Simulation summary

At the rev-vdW-DF2 level, the band of the antisymmetric Si-H stretch of SiH2 bonded to C and Si (one mode per cell) at the reacting site after the step Si2H6(g) → Si2H5* + H* (at the two atoms of one dimer (bare Si and bare C)) on bare Si(001)-2×1 (lateral cell size 2.4 nm²) (remark: not checked against measurements; the product may have lower forms) shows an IIR per cell (E ⊥ surface) of 0.8 km/mol.